CH3(ads) → CH2(ads) + H(ads) on Ir(111) (CH3 precoverage 7.8 nm⁻²), A = 1.03 nm² | r2SCAN+rVV10//rev-vdW-DF2 (remark: the same calculation in rev-vdW-DF2 missed its lab check on clean surfaces' barriers) | activation barrier from the adsorbed reactant 0.27 eV | energy of the transition state less that on the clean surface, both relative to the gas 0.99 eV
ZrO2 + 9.38 at.% Ba (cation basis), orthorhombic Pbca, antipolar, with 4.69% of O sites empty to balance the dopant charge, stress-free, Zr29Ba3O61 SQS supercell, one configuration | r2SCAN+rVV10 | volume per cation site 34.88 Å³